Computed values

r²SCAN predicts that Bi6ZrO12 (space group R-3) has an electronic density of states N(EF) with SO coupling of 0.40 per eV per atom.